Simulation summary

formula & system & theory & remark & log10 of the uptake rate on Ru(0001) over that on SiOCH (150 °C) & log10 of the uptake rate on Ru(0001) over that on SiOCH (250 °C) & log10 of the uptake rate on Ru(0001) over that on SiOCH (350 °C) \\
\hline
clean Ru(0001) vs. SiOCH modelled as methylated a-SiO2 with 2.8 Si-CH3/nm² and 1.4 OH/nm² & initial uptake of (ethylcyclopentadienyl)(pyrrolyl)ruthenium after the inhibitor (dimethylamino)trimethylsilane (100 Pa; a layer with a one-molecule gap in each cell wherever it stays, which leaves SiOCH with none), precursor partial pressure 10 Pa & transition-state theory on r2SCAN+rVV10 (no better than guessing on published processes) & this method missed its lab check on sticking probabilities; first steps on ideal surfaces, not a film's selectivity; one patch of a glass that a learned potential made; the slab may have a lower form; this approach missed its lab check on selectivity; uptake on Ru(0001) may be too high & 13.9 & 11.4 & 9.7 \\